Crystal & Symmetry & Case & Theory & Remark & Result & experimental value \\
\hline
PbCd$_{3}$S$_{4}$ & Cm, monoclinic & +3% equibiaxial strain in (100) & HSE06 & - & computed band-gap energy 1.63 eV & - \\
CdZn$_{3}$S$_{3}$Se & Pmm2, orthorhombic & - & PBEsol & - & bulk modulus K 70 GPa & - \\
Br8HfTh & I-4m2, tetragonal & - & HSE06 & - & computed band-gap energy 3.57 eV & - \\
LaC$_{2}$ (lanthanum dicarbide) & Fmmm, orthorhombic & - & MACE-MPA-0 (machine-learned potential) & - & maximum zone-centre vibrational frequency of the computational cell 1670 1/cm & - \\
MgCu$_{2}$GeSe$_{4}$ & I-42m, tetragonal & -3% [001] uniaxial strain & revPBE0 & - & computed minimum direct band gap 1.915 eV & - \\
Mg$_{2}$CuSn & P4/mmm, tetragonal & - & PBEsol & - & atomic volume 19.1 Å³/atom & - \\
Sr$_{2}$CaMgO$_{4}$ & Cmmm, orthorhombic & - & r2SCAN & - & atomic volume 14.8 Å³/atom & - \\
SrS & R3m & - & PBE0 & - & computed minimum direct band gap 4.798 eV & SrS (NaCl type, Fm-3m): smallest direct gap 4.83 eV (single crystal, 2 K, direct gap at X point) \\
FeTaO$_{4}$ (iron(III) tantalate) & I-4m2, tetragonal & - & r2SCAN & - & atomic volume 12.3 Å³/atom & - \\
In2PbGeTe2 & Cm & - & LDA & - & E$_{form}$ -0.08 eV per atom & - \\
BaPbBO$_{3}$Br & P3, trigonal & -2.4% equibiaxial strain in (0001) & LDA & - & computed band-gap energy 3.77 eV & - \\
PSeCl & R3m, rhombohedral & - & DD-PBE0 & - & computed band-gap energy 1.21 eV & - \\
CaInI$_{3}$ & Cmcm, orthorhombic & - & PBEsol & - & E$_{form}$ -1.32 eV per atom & - \\
Nb$_{2}$O$_{5}$ (niobium(V) oxide) & Pmmn, orthorhombic & - & DD-r2SCANH & - & computed band-gap energy 4.47 eV & Nb2O5 (amorphous): band gap 3.4 eV \\
GePb$_{2}$Te$_{3}$ & P-3m1, trigonal & 4 GPa & CAM-B3LYP & - & atomic volume 30.6 Å³/atom & - \\
Nb$_{3}$Mo & Fm-3m, cubic & - & r2SCAN & - & computed band-gap energy 0.00 eV & - \\
TaVCr$_{4}$Ga$_{2}$ & I4/mmm, tetragonal & - & r2SCAN & doubtful & minimum optical phonon frequency ω$_{min}$ at the Γ point (imaginary modes negative) 110.0 1/cm & - \\
Ag$_{3}$Ge & Pm-3m, cubic & - & r2SCAN & - & electron-phonon coupling parameter 0.645; electronic mean free path at T = 300 K 7.334 nm & - \\
ThCr2Si2-type BaRh$_{2}$As$_{2}$ & I4/mmm, tetragonal & - & HISS & without LO-TO splitting & highest-frequency Γ mode without LO–TO splitting 264 1/cm & - \\
CaPd2P4 & I4/mmm & - & PBEsol & - & bulk modulus K 108 GPa & - \\
LaIn$_{2}$BiTe$_{4}$ & P2/m, monoclinic & (001) in-plane biaxial strain of +3.6%, no out-of-plane cell relaxation & PBEsol & - & computed band-gap energy 0.00 eV & - \\
BaCdIn3 & I4mm & - & HSE06 & - & E$_{form}$ -0.44 eV per atom & - \\
Cs2CaH2F2 & I4/mmm & - & PBEsol & - & m$_{h}$* (harmonic average over directions) 1.177 m₀; shear modulus (VRH average) 14.11 GPa; Young's modulus (Voigt–Reuss–Hill average) 35.69 GPa; C$_{11}$ 65.89 GPa; C$_{12}$ 16.71 GPa & - \\
PdNiGe$_{2}$Si$_{2}$ & R-3m, rhombohedral & - & SevenNet-0 (machine-learned potential) & doubtful: it relaxed to a cell whose proportions differ from the given one's by over 8%; without LO-TO splitting & highest-frequency Γ mode without LO–TO splitting 268 1/cm & - \\
Ba3Se2Te & P-3m1 & - & PBEsol & without LO-TO splitting & highest-frequency Γ mode without LO–TO splitting 147 1/cm & - \\
BaAg2Sn & R-3m & - & r2SCAN & - & density of states N(E) averaged over approximately E$_{F}$ ± 0.2 eV 0.289 states/eV per atom; Fermi-surface average of v$_{F}$ 7.478 10⁵ m/s; orientationally averaged unscreened plasma frequency 4.061 eV; in-plane Drude plasma frequency 4.728 eV; Drude ħω_p (c-axis component) 2.184 eV; ρ × λ (directional average) 24.45 10⁻¹⁶ Ω m² & - \\
InGaAlN$_{3}$ & P3m1, trigonal & -1% equibiaxial strain in (11-20) & PBEsol & - & atomic volume 12.2 Å³/atom & - \\
PdAl & P2$_{1}$3, cubic & strained +0.75% in shear between [110] and [001] & HSE06 & - & computed band-gap energy 0.00 eV & - \\
TaRh & P4/mmm, tetragonal & using the TaPt cell parameters & HSEsol & - & computed band-gap energy 0.00 eV & unstrained TaRh (phase not stated): band gap 0 eV (a metal, no gap) \\
Cd$_{6}$Zn$_{2}$SSe$_{7}$ & P3m1, trigonal & +1.5% equibiaxial strain in (0001) & Stillinger-Weber (force field) & - & E(ε) − E(0) 4.456 meV/atom; average in-plane stress (tensile positive) 1.800 GPa & - \\
AlB$_{3}$P$_{2}$As$_{2}$ & Cmm2, orthorhombic & using the AlB$_{3}$P$_{2}$Sb$_{2}$ cell parameters & HSE06 & - & computed band-gap energy 1.36 eV & - \\
MgB$_{2}$SeS$_{3}$ & Cm, monoclinic & - & optPBE-vdW & - & minimum optical phonon frequency ω$_{min}$ at the Γ point (imaginary modes negative) 79.97 1/cm & - \\